{"formula": "CoPaSi", "sg": "#62", "xc": "r²SCAN", "mass density [g/cm^3]": 10.28, "E_hull (compound itself excluded from the hull) [meV/atom]": 13, "cohesive energy per atom [eV/atom]": 5.81, "electronic density of states at the Fermi level N(E_F) [per eV per atom]": 0.15}
{"formula": "Au6Mo2Ti2N3", "sg": "#166", "xc": "r²SCAN", "mass density [g/cm^3]": 14.02, "E_hull (compound itself excluded from the hull) [meV/atom]": 47, "cohesive energy per atom [eV/atom]": 4.91, "electronic density of states at the Fermi level N(E_F) [per eV per atom]": 0.41}
{"formula": "CsCoSiO4", "sg": "Pna21", "xc": "r2SCAN+U", "mass density [g/cm^3]": 3.96, "E_hull (compound itself excluded from the hull) [meV/atom]": 38}
{"formula": "Fe7Mn2Si3", "sg": "#11", "xc": "r²SCAN", "mass density [g/cm^3]": 6.91, "E_hull (compound itself excluded from the hull) [meV/atom]": 66, "cohesive energy per atom [eV/atom]": 4.61, "electronic density of states at the Fermi level N(E_F) [per eV per atom]": 0.59}
{"formula": "rock-salt CdTe", "sg": "Fm-3m", "xc": "r2SCAN+rVV10", "mass density [g/cm^3]": 7.20, "cohesive energy per atom [eV/atom]": 2.29, "electronic density of states at the Fermi level N(E_F) [per eV per atom]": 0.43, "expt.": "CdTe (cubic, F-43m): density 5.86 g/cm³; CdTe (β, F-43m): cohesive energy 2.08 eV per atom (298 K)"}
{"formula": "CuGe2P3", "sg": "#9", "xc": "r²SCAN", "mass density [g/cm^3]": 4.37, "E_hull (compound itself excluded from the hull) [meV/atom]": -37, "cohesive energy per atom [eV/atom]": 3.78, "expt.": "CuGe2P3 (phase not stated): density 4.318 g/cm³"}
{"formula": "CdTb2Te4", "sg": "#227", "xc": "r²SCAN", "mass density [g/cm^3]": 6.23, "E_hull (compound itself excluded from the hull) [meV/atom]": 21}
{"formula": "AgIn3Se5", "sg": "C2221", "xc": "r2SCAN+rVV10", "mass density [g/cm^3]": 5.55, "E_hull (compound itself excluded from the hull) [meV/atom]": 84, "cohesive energy per atom [eV/atom]": 3.25}